Calculated properties

bare Mo(110) versus amorphous SiO2 with 4.1 OH per nm², initial uptake of MoO2Cl2 after the inhibitor methanesulfonic acid (100 Pa; a full layer wherever it stays), precursor at 10 Pa by transition-state theory on r2SCAN+rVV10 (no better than guessing on published processes) (remark: this method missed its lab check on sticking probabilities; first steps on ideal surfaces, not a film's selectivity; one patch of a glass that a learned potential made; the limits are for a further step that takes 1 s or no time; the slab has a lower form; this approach missed its lab check on selectivity; uptake on Mo(110) is rough) → minimum log10 ratio of the uptake rate on Mo(110) to that on SiO2 at 250 °C 5.1, log10(uptake rate on Mo(110) / uptake rate on SiO2) at 250 °C, upper limit 10.7